Calculated properties

With r2SCAN, we obtain for Hg₂Cd₂SeTeS₂ (Cm, no. 8) a ΔH_mix relative to Cd₂Hg₂SeTe₃ (P3m1) and Cd₂Hg₂SeS₃ (P3m1) of 7.752 meV/atom.